According to GGA-PBE, Nb3Ga2 in P4/mbm has a near-Fermi-level density of states (DOS, window half-width ≈ 0.2 eV) of 0.410 states/eV per atom.
At the r2SCAN+SOC level, the (100) surface of SnGe in Fmmm (8.2 Å film) (remark: doubtful) shows a near-Fermi-level density of states (DOS, window half-width ≈ 0.2 eV) of 0.419 states/eV per atom.
According to r²SCAN, Ge2SiC in P3m1 has a near-Fermi-level density of states (DOS, window half-width ≈ 0.2 eV) of 0.141 states/eV per atom.
At the GGA-PBE level, NiAl(10-11) surface in P6/mmm (7.6 Å film) shows a near-Fermi-level density of states (DOS, window half-width ≈ 0.2 eV) of 0.641 states/eV per atom.
At the DFT-LDA level, the (110) surface of MnNiAs in F-43m (10.0 Å film) shows a near-Fermi-level density of states (DOS, window half-width ≈ 0.2 eV) of 0.408 states/eV per atom and a maximum site-projected spin moment of 4.028 μ_B.
According to GGA-PBEsol, EuB6(110) surface in Pm-3m (8.8 Å film) (remark: doubtful) has a near-Fermi-level density of states (DOS, window half-width ≈ 0.2 eV) of 0.519 states/eV per atom and a degree of spin polarisation around E_F of 62.73 %.
At the GGA-PBEsol level, BeCo in Pm-3m shows a near-Fermi-level density of states (DOS, window half-width ≈ 0.2 eV) of 0.968 states/eV per atom, a mean Fermi velocity ⟨v_F⟩ of 3.437 10⁵ m/s, a degree of spin polarisation around E_F of -50.71 % and a maximum site-projected spin moment of 0.365 μ_B.
According to DFT-LDA, a (0001) slab of Ru (about 9 Å thick, with Pt for the outermost Ru) has a near-Fermi-level density of states (DOS, window half-width ≈ 0.2 eV) of 0.983 states/eV per atom.